Computed values

crystal, space group, method, mixing enthalpy with respect to Fm3̄m VNi₂Ga and Fm3̄m ZrNi₂Ga [meV/atom]
Ga₂Ni₄VZr, P4/mmm, PET-OMat-S (machine-learned potential), -7.046